Calculated properties

Crystal	System	Theory	Remark	Result
free-standing (101) slab of tetragonal (P42/nmc) HfO2 with 8 cation layers	indexed in a 3.6 × 3.6 × 5.2 Å basis, double-sided H2O adsorption, 4 per side per 45 Å² cell	r2SCAN+rVV10	not checked against measurements; it may have no barrier to the lower form; only metastable	energy relative to the bulk monoclinic (P21/c) phase and free H2O at 0 K 79.1 meV per cation; energy above the lowest structure found for this film 30 meV per cation
nonpolar o-phase (Pbcn) Hf0.5Zr0.5O2 (011) film with 8 layers of metal ions and vacuum on both sides	3 H2O adsorbed on each side of the slab per 38 Å² cell, Hf and Zr on alternating planes, indexed to a 4.9 × 5.7 × 5.2 Å bulk cell	one-shot HSE06 on r2SCAN+rVV10 orbitals and geometries	not checked against measurements	energy relative to the bulk monoclinic (P21/c) phase and free H2O at 0 K 67.5 meV per cation; energy of the crystal that it was cut from relative to the bulk monoclinic (P21/c) phase 82.2 meV per cation